DFT results

2H-WSe2, -1.5% [0001] uniaxial strain by PBE+D3(BJ) -> strain energy per atom 1.097 meV per atom, σ (uniaxial, tension positive) -1.145 GPa